{"compound": "NaLaPd₂In₄", "space_group": "Amm2", "method": "DFT (r2SCAN)", "ρλ along the worst axis [×10⁻¹⁶ Ω m²]": 24.9}
{"compound": "EuBiVO₅", "space_group": "P1̄", "method": "DFT (r2SCAN)", "atomic volume [Å^3/atom]": 15.4}
{"compound": "Cs2Mg(SO4)2·6H2O", "space_group": "P21/c", "method": "DFT (r2SCAN)", "minimum H–O interatomic distance [Å]": 0.98, "minimum S–O interatomic distance [Å]": 1.48, "minimum Mg–O interatomic distance [Å]": 2.05, "minimum Cs–O interatomic distance [Å]": 3.05}
{"compound": "Sc5MgZn6", "space_group": "Immm", "method": "DFT (r2SCAN)", "single-crystal elastic constant C11 [GPa]": 153, "single-crystal elastic constant C12 [GPa]": 63.1, "single-crystal elastic constant C13 [GPa]": 16.0, "single-crystal elastic constant C22 [GPa]": 112, "single-crystal elastic constant C23 [GPa]": 62.1, "single-crystal elastic constant C33 [GPa]": 154}
{"compound": "Rb₄InAsCl₁₂", "space_group": "P4/mmm", "method": "r2SCAN+rVV10", "electron mass m* in the basal (ab) plane [m₀]": 1.1, "electron effective mass along [001] [m₀]": 1.3}
{"compound": "BiScMoO₆", "space_group": "P3̄1c", "method": "DFT (r2SCAN)", "shear modulus G [GPa]": 65.1, "tensile modulus [GPa]": 169, "Poisson's ratio ν": 0.30, "crystal density [g/cc]": 6.24, "K [GPa]": 132, "elastic anisotropy (universal index)": 0.61}
{"compound": "RbNbO3", "space_group": "P-1", "method": "DFT (r2SCAN)", "Bader partial charge averaged over Rb sites [e]": 0.88, "Bader partial charge averaged over Nb sites [e]": 2.79, "Bader partial charge averaged over O sites [e]": -1.22}
{"compound": "Mg2Ir3Sn2", "space_group": "R-3m", "method": "DFT (r2SCAN)", "single-crystal elastic constant C11 [GPa]": 278, "single-crystal elastic constant C12 [GPa]": 138, "single-crystal elastic constant C13 [GPa]": 75.2, "single-crystal elastic constant C33 [GPa]": 190, "single-crystal elastic constant C44 [GPa]": 51.7, "single-crystal elastic constant C14 [GPa]": 14.8}